Computed values

Within DFT-HSE06, BaGaAlO4 (space group C2) is found to have a cell volume per atom of 15.4 Å3/atom.
Ca2(O2)Cl2 (space group C2/m) was studied in DFT-r2SCAN, where its total magnetic moment per atom equals 0.00 μB per atom.
a ScHf5N5(201) slab (space group C2/m) was studied in DFT-r2SCAN, where its work function equals 2.71 eV.
Within AMSET without the carriers' screening of phonons (r2SCAN's bands fitted to HSE06's, with spin-orbit coupling), Cu2ZnSiTeS3 (space group Cm) is found to have a hole mobility at 600 K (AMSET) of 14 cm²/Vs, a maximum p-type power factor at 600 K from AMSET of 19.0 μW/(cm K²), a S (AMSET, p = 10¹⁹ cm⁻³, T = 600 K) of 495 uV/K, a figure of merit zT at 600 K and optimal hole doping, using an assumed value of κ_l of 0.78, a hole mobility μ_h at 600 K along the second-highest-mobility axis (AMSET) of 7 cm²/Vs and a polar optical phonon scattering rate of holes in the pure crystal at 600 K of 133.2 per ps.
Within r2SCAN+rVV10, Zn3BeTe4 (space group I-42m) is found to have a cell volume per atom of 26.6 Å3/atom.
RbCuO2 (space group Cmcm) was studied in r2SCAN+U, where its formation energy from the elements equals -1.12 eV/atom.
Within r2SCAN, from the Fermi surface, Zr4GaC3 (space group P6_3/mmc) is found to have a ⟨ħω_p⟩ of 3.12 eV.
Within Boltzmann equation in r2SCAN, with Cd's mass set to 65, CuCdGaS3 (space group Cm) (temperature: 300, mass of: Cd, mass: 65.0) is found to have a coherence fraction κ_C/(κ_P + κ_C) at room temperature from r2SCAN BTE calculations with one element's mass modified of 1.87 %, a four-phonon contribution to the total scattering rate of heat-carrying phonons at room temperature with one element's mass modified (BTE, r2SCAN) of 18.0 %, a Λ_50 at room temperature (phonon BTE, r2SCAN, mass of one element changed) of 117.5 nm, an a-axis lattice thermal conductivity κ_lat at room temperature with mass substitution on one element (r2SCAN, phonon BTE) of 6.15 W m-1 K-1, a b-axis lattice thermal conductivity at room temperature (BTE, r2SCAN) with the atomic mass of one element changed of 7.70 W m-1 K-1 and a κ_L along c at room temperature (r2SCAN BTE, mass of one atomic species changed) of 5.99 W m-1 K-1.